First-principles data

* bare AlN(10-10), surface N atom (bonded to 3 Al, and to C of the adsorbate; 0.1 Å above the adsorbate-free surface's top heavy atom) beside intact adsorbed W(CO)6, coverage 1.08 per nm²: HSE06 ΔSCF on r2SCAN+rVV10 geometries (remark: its lab check passed, but had no case like this; at best metastable, as a reacted form is lower; a bond of the surface opens) core-level N 1s binding energy (from the vacuum level of the adsorbate-free surface, calibrated to one measured line) 402.56 eV, core-level N 1s binding-energy shift (relative to the substrate's own line) 1.44 eV
* clean β-Si$_3$N$_4$(0001) surface, surface N atom (bonded to 2 Si, and to C of the adsorbate; 0.3 Å below the adsorbate-free surface's top heavy atom; one of 2 alike) beside intact adsorbed CoCp(CO)2, coverage = 0.67/nm2: r2SCAN ΔSCF on r2SCAN+rVV10 geometries (remark: its lab check passed, but had no case like this; the surface is metastable, as it has a lower form) core-level N 1s binding energy (from the vacuum level of the adsorbate-free surface, calibrated to one measured line) 403.93 eV, core-level N 1s binding-energy shift (relative to the substrate's own line) 1.30 eV, initial-state part of the N 1s shift (relative to the substrate's own line) 1.23 eV, final-state (screening) part of the N 1s shift (relative to the substrate's own line) 0.07 eV
* (2×1)-reconstructed Si$_{0.5}$Ge$_{0.5}$(100) with each dimer atom capped by a single Cl, N atom (in C8H24HfN4; bonded to 2 C and Hf, and to Si of the surface) of reacted Hf(NMe2)4 (turned into C8H24ClHfN4 (with Cl from the slab, on Si)), coverage = 0.82/nm2: r2SCAN ΔSCF on r2SCAN+rVV10 geometries (remark: its lab check passed, but had no case like this; one random arrangement of the alloy; other products may be lower) core-level N 1s binding energy (from the vacuum level of the adsorbate-free surface, calibrated to one measured line) 404.45 eV
* bare Ta(110), N atom (in H3NSi3; bonded to 3 Si, and to 2 Ta of the surface) of reacted trisilylamine (split into H3NSi3 (on Ta) and 6 × H (on Ta)), coverage 0.81 per nm²: PBEsol ΔSCF on r2SCAN+rVV10 geometries (remark: its lab check passed, but had no case like this; other products may be lower) core-level N 1s binding energy (from the Fermi level, calibrated to one measured line) 398.06 eV
* F-covered Si(100)-p(2×1) with all dimers doubly occupied (one F per dimer Si), N atom (in C2H8NSi; bonded to 2 C and Si) of reacted SiH3(NMe2) (split into C2H8FNSi (with F from the slab, with no bond to the surface) and H (on Si)), coverage = 0.85/nm2: HSE06 ΔSCF on r2SCAN+rVV10 geometries (remark: its lab check passed, but had no case like this; other products may be lower) core-level N 1s binding energy (from the vacuum level of the adsorbate-free surface, calibrated to one measured line) 404.42 eV
* hydroxylated monoclinic ZrO2(-111), with 4.5 bridging OH per nm², N atom (bonded to 3 F, and to Zr of the surface) of intact adsorbed NF3, coverage 0.75 per nm²: HSE06 ΔSCF on r2SCAN+rVV10 geometries (remark: its lab check passed, but had no case like this; at best metastable, as a reacted form is lower; less sure, as electrons probably drifted into a level that the hole pulls down; functionals disagree widely) core-level N 1s binding energy (from the vacuum level of the adsorbate-free surface, calibrated to one measured line) 412.96 eV
* bare β-Ga2O3(010), N atom (bonded to 2 C and Si, and to Ga of the surface; one of 2 alike) of intact adsorbed SiMe2(NMe2)2, coverage 0.73 per nm²: r2SCAN ΔSCF on r2SCAN+rVV10 geometries (remark: its lab check passed, but had no case like this; the surface is metastable, as it has a lower form; at best metastable, as a reacted form is lower) core-level N 1s binding energy (from the vacuum level of the adsorbate-free surface, calibrated to one measured line) 406.04 eV
* amorphous Si$_2$N$_2$O surface bearing 1.7 NH$_2$, 3.4 OH and 3.4 NH nm⁻², surface N atom (bonded to H and 3 Si; donating an H bond to O; 2.0 Å below the adsorbate-free surface's top heavy atom) beside intact adsorbed HfI4, coverage = 0.85/nm2: PBEsol ΔSCF on r2SCAN+rVV10 geometries (remark: its lab check passed, but had no case like this; one small patch, and a learned potential made the glass; the surface is metastable, as it has a lower form; a bond of the surface opens) core-level N 1s binding energy (from the vacuum level of the adsorbate-free surface, calibrated to one measured line) 403.89 eV, core-level N 1s binding-energy shift (relative to the substrate's own line) 1.60 eV
* a-Al$_2$O$_3$ functionalized with OH at 7.2 groups/nm², N atom (bonded to 2 C and Hf; accepting an H bond from O; one of 4 alike) of intact adsorbed Hf(NEt2)4, coverage = 0.45/nm2: r2SCAN ΔSCF on r2SCAN+rVV10 geometries (remark: its lab check passed, but had no case like this; one small patch, and a learned potential made the glass; the surface is metastable, as it has a lower form; at best metastable, as a reacted form is lower) core-level N 1s binding energy (from the vacuum level of the adsorbate-free surface, calibrated to one measured line) 401.75 eV
* Ge(100)-(2×1) slab with one SH at the same end of every dimer in a row and one H at the opposite end, N atom (in C6H18HfN3; bonded to 2 C and Hf; one of 3 alike) of the adsorbed product of the step S-H* + Hf(NMe2)4 → S-Hf(NMe2)3* + HNMe2, coverage = 0.78/nm2: r2SCAN ΔSCF on r2SCAN+rVV10 geometries (remark: its lab check passed, but had no case like this; the product may have lower forms) core-level N 1s binding energy (from the vacuum level of the adsorbate-free surface, calibrated to one measured line) 402.91 eV
* adsorbate-free Mo (110) facet, N atom (bonded to 2 C and Mo) of intact adsorbed Mo(NMe2)4, coverage = 0.89/nm2: r2SCAN ΔSCF on r2SCAN+rVV10 geometries (remark: its lab check passed, but had no case like this; partly dissociated, with a bond stretched by over 18%) core-level N 1s binding energy (from the Fermi level, calibrated to one measured line) 397.92 eV
* bare monoclinic HfO2(-111), N atom (in C4H12HfN2; bonded to 2 C and Hf, and to Hf of the surface) of the adsorbed product of the step Hf(NMe2)3* → Hf(NMe2)2* + NMe2* (earlier: Hf(NMe2)4 dissociates at its bond to NMe2), coverage 0.76 per nm²: r2SCAN ΔSCF on r2SCAN+rVV10 geometries (remark: its lab check passed, but had no case like this; the product may have lower forms) core-level N 1s binding energy (from the vacuum level of the adsorbate-free surface, calibrated to one measured line) 403.22 eV
* a-Al$_2$O$_3$/a-InGaZn$_4$O$_7$ stack, added N atom (bonded to 1 Zn at 1.93 Å, 1 Ga at 1.94 Å and 2 Al at 1.95 to 2.03 Å; 1.2 Å into the amorphous Al2O3 from the interface) at an O vacancy with 2 N in place of 2 O beside it (charge 0; 1.3 Å into the amorphous Al2O3 from the interface) in a stack: HSE06 ΔSCF (remark: atoms' shifts narrowly missed their lab check; one small model of the interface; includes a wider rearrangement of the stack; atoms move off their sites) core-level N 1s binding energy (on a scale that puts the mean O 1s line of the amorphous Al2O3 at 531 eV, calibrated to one measured line of each element) 396.63 eV
* surface-hydroxylated anatase TiO$_2$(001) (4.7 OH_t/nm²), N atom (bonded to H, C and N; donating an H bond to O) of intact adsorbed 1,2,4-triazole, coverage = 0.78/nm2: PBEsol ΔSCF on r2SCAN+rVV10 geometries (remark: the real surface's full reconstruction is left out) core-level N 1s binding energy (from the vacuum level of the adsorbate-free surface, calibrated to one measured line) 406.85 eV
* pristine TiN (100) facet, N atom (bonded to 2 C and Sn; N-C 1.44 Å, N-Sn 2.02 Å) of intact adsorbed Sn(NMe2)4, coverage = 0.86/nm2: PBEsol ΔSCF on r2SCAN+rVV10 geometries (remark: its lab check passed, but had no case like this; at best metastable, as a reacted form is lower; the hole is probably overscreened in this small cell; a charge-transfer final state, so the main line may lie higher) core-level N 1s binding energy (from the Fermi level, calibrated to one measured line) 399.49 eV, core-level N 1s binding-energy shift (relative to the substrate's own line) 2.06 eV
* adsorbate-free Cu (100) facet, N atom (in NH2; bonded to 2 H, and to 2 Cu of the surface; one of 2 alike) of the adsorbed product of the step N2H4 → NH2* + NH2* (N2H4 dissociates at its N-N bond), coverage = 0.99/nm2: RPBE ΔSCF on r2SCAN+rVV10 geometries (remark: the product may have lower forms) core-level N 1s binding energy (from the Fermi level, calibrated to one measured line) 397.67 eV
* amorphous SiO$_2$ surface at a coverage of 4.1 F atoms per nm², N atom (bonded to 2 H and C, and to Si of the surface; donating an H bond to O) of intact adsorbed (3-aminopropyl)triethoxysilane, coverage = 0.69/nm2: PBEsol ΔSCF on r2SCAN+rVV10 geometries (remark: its lab check passed, but had no case like this; one small patch, and a learned potential made the glass; the surface is metastable, as it has a lower form) core-level N 1s binding energy (from the vacuum level of the adsorbate-free surface, calibrated to one measured line) 406.22 eV
* pristine GaAs (110) facet, N atom (in N2, which has no bond to the surface; bonded to N; one of 2 alike) of reacted N2O (split into N2 (with no bond to the surface) and O (on Ga)), coverage = 0.74/nm2: r2SCAN ΔSCF on r2SCAN+rVV10 geometries (remark: its lab check passed, but had no case like this; other products may be lower; less sure, as electrons probably drifted into a level that the hole pulls down; a charge-transfer final state, so the main line may lie higher) core-level N 1s binding energy (from the vacuum level of the adsorbate-free surface, calibrated to one measured line) 406.20 eV
* bare, distorted (100) surface of cubic TaN, surface N atom (bonded to 4 Ta, and to Si of the adsorbate; 0.4 Å above the adsorbate-free surface's top heavy atom) beside intact adsorbed SiH2I2, coverage = 0.65/nm2: r2SCAN ΔSCF on r2SCAN+rVV10 geometries (remark: its lab check passed, but had no case like this; the thin slab distorts; the surface is metastable, as it has a lower form; the slab is probably too thin, so it may be 0.4 eV off; at best metastable, as a reacted form is lower) core-level N 1s binding energy (from the Fermi level, calibrated to one measured line) 398.38 eV, core-level N 1s binding-energy shift (relative to the substrate's own line) -0.04 eV, initial-state part of the N 1s shift (relative to the substrate's own line) -0.36 eV, final-state (screening) part of the N 1s shift (relative to the substrate's own line) 0.32 eV
* Al$_2$O$_3$/Ge(001) stack, added N atom (bonded to 3 Ge at 1.89 to 2.01 Å; 1.1 Å into the Ge from the interface) at a Ge dangling bond (backed by three Ge) with N in place of the Ge (charge 0; 1.1 Å into the Ge from the interface) in a stack: r2SCAN ΔSCF on HSE06 geometries (remark: atoms' shifts narrowly missed their lab check; one small model of the interface) core-level N 1s binding energy (from the valence band maximum of Ge, calibrated to one measured line) 396.85 eV